Simulation summary

- amorphous Ge31As14Se55 (at.%): r²SCAN with HSE06's shift (remark: a learned potential made the glass) refractive index (1550 nm) 2.866
- amorphous (SiO2)0.953(Al2O3)0.047: a learned potential density ρ 2.207 g/cm^3, number density (ρN) 66.26 atoms/nm³, mean coordination of the cations 3.999